{"compound": "diamond cubic Si", "system": "Si_i-Pt_Si pair, total magnetic moment 1 μB for q = +1 and 0 μB for q = 0", "method": "HSE06", "remark": "it has rearranged away from the named sites; from an extrapolated curve; such barriers missed their lab check, and real ones can be far lower", "nonradiative electron capture barrier in the Marcus approximation, charge state +1 before capture [eV]": 2.49, "classical activation energy for hole capture at charge 0, from the CC diagram [eV]": 0.01, "hole capture barrier from Marcus theory (initial charge state 0) [eV]": 0.01}
{"compound": "low quartz (SiO2)", "system": "v_O-Mg_Si pair, total magnetic moment 1 μB for q = +1 and 0 μB for q = 0", "method": "HISS", "remark": "the carrier changes its orbital on the way; such barriers missed their lab check, and real ones can be far lower", "hole capture barrier from Marcus theory (initial charge state 0) [eV]": 0.04}